clean Si(111)-2×2 with adatoms, band of the Si-H stretch of SiH bonded to four Si (one mode per cell) at the reacting site after the step BH3(g) → BH2* + H* (at an adatom and the nearest rest atom (bare Si and bare Si)), 1.5 nm² cell / PBEsol (remark: not checked against measurements; the product may have lower forms) / surface-normal component of the infrared intensity per cell: 49 km/mol